HSE06 gives CsNiAsF₆ (C2) a calculated least direct gap of 5.18 eV.

r²SCAN predicts that TiMn₂C (titanium manganese carbide) (P4/nmm) has a permittivity at 633 nm (ε1) of 7.0 and a permittivity at 633 nm (ε2) of 19.

r²SCAN predicts that intermetallic Ni₂Cu₅Zn₅ (C2/m) has a states at the Fermi level per eV per atom of its element (Ni 3d) of 0.78, a states at the Fermi level per eV per atom of its element (Cu 3d) of 0.10 and a states at the Fermi level per eV per atom of its element (Zn 3d) of 0.009.

r²SCAN predicts that intermetallic SrAg₄Ga₂ (Cmmm) has an interband ε2 (3 eV) of 5.9 and an interband ε2 (5 eV) of 4.8.

r²SCAN gives intermetallic LaPd₈ (I4/mmm) a reflectance (450 nm) of 46 %, a reflectance (550 nm) of 56 %, a reflectance (633 nm) of 60 % and a reflectance (650 nm) of 60 %.

r2SCAN+U gives Cs4KLiFe2F12 (R-3m) a bulk over shear modulus of 2.23, a longitudinal sound speed of 3.62 km/s, a transverse sound speed of 1.92 km/s, a mean sound speed of 2.14 km/s, a Debye temperature of 244 K and a minimum lattice thermal conductivity of 0.61 W/(m K).

r²SCAN predicts that SrRhPdSb₂ (strontium rhodium palladium antimonide) (P4/nmm) has a states at the Fermi level per eV per atom of its element (Sr 4d) of 0.39, a states at the Fermi level per eV per atom of its element (Rh 4d) of 0.94, a states at the Fermi level per eV per atom of its element (Pd 4d) of 0.22, a states at the Fermi level per eV per atom of its element (Sb 5s) of 0.052 and a states at the Fermi level per eV per atom of its element (Sb 5p) of 0.45.

r²SCAN predicts that Mg₂Rh₅ZnSi₂ (magnesium rhodium zinc silicide) (P4/mbm) has a resistivity times mean free path along worst axis of 50.9 ×10⁻¹⁶ Ω m².